| Compound | Space group | System | Functional | Remark | Result |
|---|---|---|---|---|---|
| ZrS | P4/nmm | under biaxial strain of -3% in the (110) plane | PET-MAD-S 1.6 (machine-learned potential) | doubtful: it relaxed to a cell whose proportions differ from the given one's by over 8% | strain-induced change in total energy 26.73 meV/atom; average in-plane stress (tensile positive) -8.283 GPa |
| C13H6Cl2N3O2 | P2_1/c | under biaxial strain of -3% in the (001) plane | rVV10 | - | strain-induced change in total energy 1.627 meV/atom; average in-plane stress (tensile positive) -0.784 GPa |
| Mn3FeB3C | Pm | +1.6% biaxial strain in the (001) plane | PET-OMat-S (machine-learned potential) | - | strain-induced change in total energy 5.280 meV/atom; average in-plane stress (tensile positive) 6.413 GPa |
| MnFe3Si4 | R3 | under biaxial strain of +1.6% in the (0001) plane, other dimensions fixed | PBEsol | doubtful | strain-induced change in total energy 9.350 meV/atom |
| CoNiP | P4/nmm | under biaxial strain of +1.5% in the (100) plane | PBEsol | - | strain-induced change in total energy 4.849 meV/atom; average in-plane stress (tensile positive) 4.910 GPa |
| TaP | I4_1md | under biaxial strain of +3% in the (100) plane, other dimensions fixed | LDA | - | strain-induced change in total energy 39.22 meV/atom; average in-plane stress (tensile positive) 13.08 GPa |
| PbGe3Si14C2 | Pm | under biaxial strain of -1% in the (100) plane | N12 | - | strain-induced change in total energy 2.739 meV/atom; average in-plane stress (tensile positive) -2.075 GPa |
| Sn3Mg2Se2Te3 | Immm | under biaxial strain of +0.75% in the (001) plane | PBEsol | - | strain-induced change in total energy 0.931 meV/atom; average in-plane stress (tensile positive) 0.733 GPa |
| BaYAgSe3 | Cmcm | -2% biaxial strain in the (001) plane | r²SCAN | - | strain-induced change in total energy 7.648 meV/atom; average in-plane stress (tensile positive) -2.276 GPa |
| NaAuO2 | Cmcm | +2% uniaxial strain along [010] | PBEsol | - | strain-induced change in total energy 1.714 meV/atom; applied uniaxial stress (σ > 0 for tension) 1.944 GPa |
| Pd7Al | I4/mmm | under biaxial strain of +0.8% in the (001) plane | PBEsol | doubtful | strain-induced change in total energy 0.990 meV/atom |
| ScZrP2 | R-3m | +2.4% axial strain in the [0001] direction | PET-MAD-S 1.6 (machine-learned potential) | - | strain-induced change in total energy 3.553 meV/atom; applied uniaxial stress (σ > 0 for tension) 2.587 GPa |
| CaWO4 | I41/a | -3% uniaxial strain along [001] | PBEsol | - | strain-induced change in total energy 4.764 meV/atom; applied uniaxial stress (σ > 0 for tension) -3.628 GPa |
| CoPtAl2 | P2_1 | +0.75% axial strain in the [100] direction | PET-OMat-S (machine-learned potential) | - | strain-induced change in total energy 0.449 meV/atom; applied uniaxial stress (σ > 0 for tension) 1.405 GPa |
| Pb2Hf7O16 | R-3 | sheared by +5.4% between the [1-100] and [0001] axes | PBEsol | - | strain-induced change in total energy 10.75 meV/atom; τ 5.119 GPa |
| YbNi2As2 | I4/mmm | under biaxial strain of +2% in the (100) plane | PBEsol | - | strain-induced change in total energy 8.105 meV/atom; average in-plane stress (tensile positive) 4.033 GPa |